DFT results

orthorhombic Ni3Ta by r²SCAN -> density ρ 12.39 g/cm3, energy above the convex hull of competing phases -68 meV atom⁻¹, cohesive energy of the solid 5.79 eV atom⁻¹, total DOS at the Fermi energy 0.59 per eV per atom
α-Al2O3 (R-3c) by r²SCAN -> E_f -3.31 eV atom⁻¹ [observed: formation enthalpy = -1675.7 kJ/mol (rhombohedral, 298 K)]
Al3Hf2Mo (R-3m, No. 166) by r²SCAN -> compression modulus 147 GPa
Ca2BiScO6 (P21/c), (100) surface by r²SCAN -> surface energy 1.21 J/m2